Within MS-PBEl, InAlPAs [I4_1md] is found to have a computed band gap of 0.0 eV.